First-principles data

We ran HSE12s on rhombohedral GaAl3Zn2O8 [R-3m, #166] and found that its calculated band-gap energy is 5.97 eV.

We ran r²SCAN+D3(BJ) on trigonal ReNbS3Se [P3m1, #156] (remark: without LO-TO splitting) and found that its highest phonon wavenumber at q = 0 (without LO–TO splitting) is 408 cm-1.

We ran DFT-PBEsol on MgAl2Se4 [I-42m] and found that its arithmetic mean of the Voigt and Reuss shear moduli is 17.93 GPa, its E_VRH is 46.57 GPa, its elastic stiffness constant C11 is 59.32 GPa, its elastic stiffness constant C12 is 46.06 GPa and its elastic stiffness constant C13 is 24.70 GPa.

When cubic perovskite FeCaO3 is calculated with r²SCAN+rVV10, the magnetic moment per atom is 0.73 μB per atom.

We ran DFT-r2SCAN on MgCd2ZnS4 [Pm] and found that its directional harmonic mean hole mass ⟨1/mh*⟩⁻¹ is 0.549 m0 and its ω_max(Γ) of the simulation cell is 354.0 cm-1.

When orthorhombic Ta3P5 [Cmcm, #63] ((010) biaxial strain, ε∥ = +3%, ε⊥ = 0) is calculated with PET-MAD-S 1.6 (machine-learned potential) (remark: without LO-TO splitting), the highest phonon wavenumber at q = 0 (without LO–TO splitting) is 434 cm-1.

We ran RPA@PBEsol on orthorhombic Mo2WC3 [Amm2, #38] (remark: doubtful: it includes the strain energy of another functional's geometry) and found that its ΔEf is -0.20 eV per atom.

We ran WC on orthorhombic ZnZr3 [Pmmm, #47] (remark: doubtful) and found that its mean Fermi speed is 2.839 10⁵ m/s.

When trigonal GaIn2AsSb2 [P3m1, #156] (under biaxial strain of -0.75% in the (0001) plane) is calculated with SevenNet-0+D3(BJ) (machine-learned potential) (remark: without LO-TO splitting), the highest phonon wavenumber at q = 0 (without LO–TO splitting) is 201 cm-1.

When hexagonal VZrB4 [P6/mmm, #191] (constrained to the TaVB4 lattice) is calculated with DFT-r2SCAN, the average DOS within approximately ±0.2 eV of the Fermi level is 0.275 states/eV per atom, the isotropically averaged Drude plasma energy is 6.067 eV, the ab-plane unscreened plasma frequency is 6.392 eV, the unscreened plasma frequency along c is 5.360 eV, the product of resistivity and electron mean free path, averaged over directions is 8.881 10⁻¹⁶ Ω m² and the in-plane ρ0 × λ (⊥ c) is 8.019 10⁻¹⁶ Ω m².

We ran DFT (LDA) on orthorhombic SiS2 [Ibam] (remark: doubtful: it relaxed to a cell whose proportions differ from the given one's by over 8%) and found that its lowest q = 0 optical phonon frequency ν_opt (minus sign if imaginary) is 80.69 cm-1.

We ran PET-MAD-S 1.6 (machine-learned potential) on orthorhombic PtCa2O4 [Imma, #74] and found that its lowest q = 0 optical phonon frequency ν_opt (minus sign if imaginary) is 106.3 cm-1.

We ran DFT (LDA) on Ag2TiInO4 [C2/m] (remark: not the ground state) and found that its average DOS within approximately ±0.4 eV of the Fermi level is 0.430 states/eV per atom and its maximum spin magnetic moment on a single atom is 0.376 μ_B.

We ran DFT-PBEsol on tetragonal WNb4 [I4/m, #87] and found that its lowest q = 0 optical phonon frequency ν_opt (minus sign if imaginary) is 146.8 cm-1.

When δ-AuSn [P63/mmc] is calculated with DFT-r2SCAN, the lattice parameter a is 4.357 Å, the lattice parameter c is 5.595 Å, the theoretical density is 11.39 g/cm³, the ⟨dNN⟩ is 2.838 Å, the shortest Au–neighbor distance in the first coordination shell is 2.798 Å and the largest Au–ligand distance in the first coordination shell is 2.878 Å. Experiment gives AuSn (P63/mmc) a = 4.31, c = 5.5 Å (NiAs type, composition may deviate from nominal) and a density of 11.833 g/cm³ (287.8 K, specific gravity of alloy at this composition).

When PbGe8Si3 [P3m1] (at 1 GPa) is calculated with DFT (LDA), the volume per atom is 22.8 Å^3/atom.